DFT results

crystal; space group; system; theory; remark; result
orthorhombic Ir5Ta3; Cmmm; neutral vacancy on the Ir sublattice (site 3 of 3), supercell of 32 atoms, under iridium-rich conditions; r2SCAN; -; energy of formation 2.76 eV
La3CuSiSe7; P63; Br substituting for Se (site 2 of 3), 1 in 14; mBEEF; doubtful: it includes the strain energy of another functional's geometry; substitutional energy 1.15 eV